Within HSE06@PBE, BiSbSeTe2 (Cm) is found to have a calculated band gap of 0.54 eV.